Calculated properties

At the r2SCAN with HSE06 band edges level, the Feᵢ defect in rhombohedral barium titanium oxide (remark: a lower state may be missing; such peaks were too low in GaN) shows a luminescence band maximum for radiative capture of a hole by the defect with charge +2 of 1.67 eV. At the RPBE//rev-vdW-DF2 level, the HCHO* → HCO* + H* step on an Ru(0001) slab with 1.9 chd per nm² already adsorbed (1.59 nm² cell, chd: 1,3-cyclohexadiene) (remark: the clean surface's cell may differ in width) shows a difference in gas-referenced transition-state energy between the covered and clean surfaces (covered − clean) of -0.01 eV. At the G0W0@r2SCAN + r2SCAN relaxation energies level, the Ir_{Cu} defect in dicopper oxide [Pn3̄m, cubic] (remark: spin-orbit coupling matters here, and is left out; less sure for a partly filled d or f shell; a charge may not be stable; not converged with the cell's size; not checked against measurements) shows a (−1/−2) level relative to the valence band maximum of 1.70 eV. According to LAK with a full core hole on r2SCAN geometries, an O atom (neighbours Zn at 1.92 Å (which has 4 O), In at 2.12 Å (5 O), In at 2.20 Å (6 O)) in amorphous ternary oxide containing indium and zinc in a mole ratio of 5 to 1 (quenched, defect-free, sample ID 3, 1 eV broadening applied, energy calibrant: measured ZnO peak) (remark: such values missed their lab check; a learned potential made the glass) has an O K-edge absorption onset at a cross section of 0.25 Mb of 530.82 eV, a center of gravity of the O K-edge absorption from 528 to 548 eV of 538.47 eV, a X-ray absorption peak energy Ep (O K edge, 1st of 2 peaks) of 532.6 eV and an O K-edge NEXAFS peak energy (2nd peak out of 2) of 535.9 eV.